Calculated properties

[r2SCAN+rVV10] a 3-atom Rh cluster on hydroxylated monoclinic HfO2(-111), with 2.3 terminal OH and 2.3 bridging OH per nm², lowest flat-lying form: shortest Rh-Rh distance within the cluster = 2.31 Å, shortest distance to a surface O atom = 2.16 Å, net Bader charge on the cluster = 0.11 e, net Hirshfeld spin moment on the cluster = 4.8 μB, adhesion energy against the free cluster frozen in this shape (positive if bound) = 4.31 eV
[r2SCAN+rVV10] a 5-atom Rh cluster on bare IrO2(110), lowest heaped or upright form (remark: the thin slab distorts): shortest Rh-Rh distance within the cluster = 2.41 Å, shortest distance to a surface O atom = 2.03 Å, net Bader charge on the cluster = 1.54 e, net Hirshfeld spin moment on the cluster = 3.0 μB, adhesion energy against the free cluster frozen in this shape (positive if bound) = 10.89 eV